Simulation summary

| compound | space group | case | theory | remark | result |
|---|---|---|---|---|---|
| SnPb2CGe2 | I-4m2 | [001], [110] shear strain component = +5.4% | r2SCAN meta-GGA | - | lowest ω_opt(Γ) (< 0 if imaginary) 39.67 cm-1 |
| NaZrAsO5 | C2/c | - | HSE06 hybrid DFT | without LO-TO splitting | highest Γ-point phonon frequency 941 cm-1 |